{"formula": "single Co atom adsorbed at a close-packed step of Ag(100)", "xc": "transition-state theory on RPBE with r2SCAN+rVV10's prefactor", "remark": "the same calculation in r2SCAN+rVV10 missed its lab check on barriers", "k_hop,down per path (T = 25 °C) [s⁻¹]": 10, "k_hop,down per path (T = 100 °C) [s⁻¹]": 2200, "k_hop,down per path (T = 250 °C) [s⁻¹]": 960000, "k_hop,down per path (T = 400 °C) [s⁻¹]": 2.8e+07}
{"formula": "single Nb atom adsorbed at a close-packed step of Cu(100)", "xc": "transition-state theory on PBEsol with r2SCAN+rVV10's prefactor", "remark": "the same calculation in r2SCAN+rVV10 missed its lab check on barriers; the adatom is metastable, as it's lower once it enters or rearranges the surface; functionals disagree on its spin", "k_hop,down per path (T = 25 °C) [s⁻¹]": 3.9e-11, "k_hop,down per path (T = 100 °C) [s⁻¹]": 1.6e-06, "k_hop,down per path (T = 250 °C) [s⁻¹]": 0.30, "k_hop,down per path (T = 400 °C) [s⁻¹]": 250}
{"formula": "single Cu atom adsorbed at a close-packed step of Au(100)", "xc": "transition-state theory on PBEsol with r2SCAN+rVV10's prefactor", "remark": "the same calculation in r2SCAN+rVV10 missed its lab check on barriers", "k_hop,down per path (T = 25 °C) [s⁻¹]": 1.7e-05, "k_hop,down per path (T = 100 °C) [s⁻¹]": 0.053, "k_hop,down per path (T = 250 °C) [s⁻¹]": 510, "k_hop,down per path (T = 400 °C) [s⁻¹]": 83000}
{"formula": "single In atom adsorbed at a close-packed step of Mo(110)", "xc": "transition-state theory on PBEsol with r2SCAN+rVV10's prefactor", "remark": "the same calculation in r2SCAN+rVV10 missed its lab check on barriers", "k_hop,down per path (T = 25 °C) [s⁻¹]": 140, "k_hop,down per path (T = 100 °C) [s⁻¹]": 16000, "k_hop,down per path (T = 250 °C) [s⁻¹]": 3.5e+06, "k_hop,down per path (T = 400 °C) [s⁻¹]": 7.1e+07}
{"formula": "a single Sb adatom at an A step (with a square microfacet) of Al(111)", "xc": "transition-state theory on r2SCAN+rVV10", "remark": "this method missed its lab check on barriers", "k_hop,down per path (T = 25 °C) [s⁻¹]": 4400, "k_hop,down per path (T = 100 °C) [s⁻¹]": 240000, "k_hop,down per path (T = 250 °C) [s⁻¹]": 2.3e+07, "k_hop,down per path (T = 400 °C) [s⁻¹]": 2.9e+08}